Simulation summary

- the gas-phase dissociative ionization e⁻ + SiEtF3 → SiEtF2 + F⁺ + 2 e⁻: r2SCAN-D4//ωB97X-D3(BJ) (remark: not checked against measurements) minimum energy thermochemically required for the reaction at 0 K 24.40 eV
- gas-phase dissociative ionization e⁻ + NHtBu → (CH3)2CNH + CH3⁺ + 2 e⁻, parent molecule: tert-butylaminyl radical: B2GP-PLYP-D3(BJ)//ωB97X-D3(BJ) (remark: not checked against measurements) minimum energy thermochemically required for the reaction at 0 K 10.29 eV
- appearance of Cl⁺ from gaseous GeCl₂(OH₂) under electron impact (co-products: GeCl(OH₂) + 2 e⁻): CCSD(T)//ωB97X-D3(BJ) (remark: not checked against measurements) minimum energy thermochemically required for the reaction at 0 K 17.05 eV
- gas-phase ion-pair dissociation e⁻ + TeBr₄ → TeBr₃⁺ + Br⁻ + e⁻: B2GP-PLYP-D3(BJ)//ωB97X-D3(BJ) (remark: not checked against measurements) minimum energy thermochemically required for the reaction at 0 K 6.14 eV
- CO⁺ + W(CO)₂ + 2e⁻ fragmentation channel of gas-phase W(CO)₃ under electron impact: CCSD(T)//ωB97X-D3(BJ) (remark: not checked against measurements) minimum energy thermochemically required for the reaction at 0 K 16.77 eV
- B⁺ + I + 2e⁻ channel of gas-phase BI electron ionization: PBE0-D3(BJ)//ωB97X-D3(BJ) (remark: not checked against measurements) minimum energy thermochemically required for the reaction at 0 K 12.12 eV
- reaction LaCl₂(g) + e⁻ → LaCl⁺(g) + Cl(g) + 2e⁻: CCSD(T)//ωB97X-D3(BJ) (remark: not checked against measurements) minimum energy thermochemically required for the reaction at 0 K 10.86 eV
- gas-phase dissociative ionization e⁻ + SiCl3(dmae) → SiCl2(dmae) + Cl⁺ + 2 e⁻, dmae: 2-dimethylaminoethoxo: ωB97M-V//ωB97X-D3(BJ) (remark: not checked against measurements) minimum energy thermochemically required for the reaction at 0 K 17.59 eV
- gas-phase ion-pair formation e⁻ + SbH2Ph → SbH2⁻ + Ph⁺ + e⁻: B2GP-PLYP-D3(BJ)//ωB97X-D3(BJ) (remark: not checked against measurements) minimum energy thermochemically required for the reaction at 0 K 9.78 eV
- gas-phase dissociative ionization e⁻ + Rh(OMe)2 → Rh(OMe)⁺ (rearranged) + OCH3 + 2 e⁻: CCSD(T)//ωB97X-D3(BJ) (remark: not checked against measurements) minimum energy thermochemically required for the reaction at 0 K 10.25 eV
- the gas-phase dissociative ionization e⁻ + AlMe2(NMe3) → AlMe2⁺ + NMe3 + 2 e⁻: B2GP-PLYP-D3(BJ)//ωB97X-D3(BJ) (remark: not checked against measurements) minimum energy thermochemically required for the reaction at 0 K 7.11 eV
- gas-phase dissociative electron attachment e⁻ + nPrCOOH → CH2C(O)OH⁻ + C2H5, parent molecule: butyric acid: B2GP-PLYP-D3(BJ)//ωB97X-D3(BJ) (remark: not checked against measurements) minimum energy thermochemically required for the reaction at 0 K 1.81 eV
- gas-phase dissociative ionization e⁻ + tmeda → (CH3)2NCH2CH2 + NMe2⁺ + 2 e⁻, parent molecule: tetramethylethylenediamine: PBE0-D3(BJ)//ωB97X-D3(BJ) (remark: a ground state's spin is unsure; the ion is taken intact, though it has a lower isomer) minimum energy thermochemically required for the reaction at 0 K 11.79 eV
- gas-phase dissociative ionization e⁻ + WMe4 → WMe3⁺ + CH3 + 2 e⁻: PBE0-D3(BJ)//ωB97X-D3(BJ) (remark: not checked against measurements; a ground state's spin is unsure) minimum energy thermochemically required for the reaction at 0 K 9.82 eV
- gas-phase dissociative electron attachment e⁻ + GaH2(OEt) → GaH(OEt)⁻ + H: CCSD(T)//ωB97X-D3(BJ) (remark: not checked against measurements) minimum energy thermochemically required for the reaction at 0 K 1.83 eV
- the gas-phase dissociative electron attachment e⁻ + InMePh → InPh⁻ + CH3: PBE0-D3(BJ)//ωB97X-D3(BJ) (remark: not checked against measurements) minimum energy thermochemically required for the reaction at 0 K 0.59 eV
- appearance of F⁺ from gaseous CF₃I under electron impact (co-products: CF₂I + 2 e⁻): r2SCAN-D4//ωB97X-D3(BJ) minimum energy thermochemically required for the reaction at 0 K 22.50 eV
- the gas-phase ion-pair formation e⁻ + C2F5CN → CF2CF2CN⁺ + F⁻ + e⁻, parent molecule: pentafluoropropionitrile: r2SCAN-D4//ωB97X-D3(BJ) (remark: not checked against measurements) minimum energy thermochemically required for the reaction at 0 K 11.34 eV
- gas-phase dissociative ionization e⁻ + TiMeF → TiF + CH3⁺ + 2 e⁻: r2SCAN-D4//ωB97X-D3(BJ) (remark: not checked against measurements) minimum energy thermochemically required for the reaction at 0 K 12.76 eV
- gas-phase negative ion formation via e⁻ + BH₂I → BHI⁻ + H: CCSD(T)//ωB97X-D3(BJ) (remark: not checked against measurements) minimum energy thermochemically required for the reaction at 0 K 3.18 eV
- dissociative attachment process e + As(O)H₂ → O⁻ + AsH₂ in the gas phase: PBE0-D3(BJ)//ωB97X-D3(BJ) (remark: not checked against measurements) minimum energy thermochemically required for the reaction at 0 K 1.94 eV
- gas-phase ion-pair formation e⁻ + nPrNH2 → CH3CH2CHNH2⁺ + H⁻ + e⁻, parent molecule: propylamine: CCSD(T)//ωB97X-D3(BJ) (remark: not checked against measurements) minimum energy thermochemically required for the reaction at 0 K 8.73 eV
- reaction HfBr₃(g) + e⁻ → HfBr₂⁺(g) + Br(g) + 2e⁻: PBE0-D3(BJ)//ωB97X-D3(BJ) (remark: not checked against measurements) minimum energy thermochemically required for the reaction at 0 K 11.85 eV
- gas-phase dissociative electron attachment e⁻ + AlH(nPr) → AlH + nPr⁻: PBE0-D3(BJ)//ωB97X-D3(BJ) (remark: not checked against measurements) minimum energy thermochemically required for the reaction at 0 K 2.02 eV